With r2SCAN+rVV10, we obtain for a freestanding (-111)-oriented monoclinic ZrO2 (P21/c) thin film with a thickness of 5 cation layers (2 O per face in a 44 Å² surface unit cell, each replaced with 2 F) (remark: not checked against measurements) a tensile (+) or compressive (−) surface stress along the cell's 6.76 Å axis of -0.03 N/m, a surface stress ⊥ 6.76 Å cell edge (+ tensile, − compressive) of -0.28 N/m and a shear surface stress along the 6.76 Å cell edge (absolute value) of 0.78 N/m.